According to PBEsol, Mn3Mg3Se4Te2 (space group #156) (+1% (0001) biaxial strain) (remark: not the ground state) has a V/N of 27.6 Å3/atom.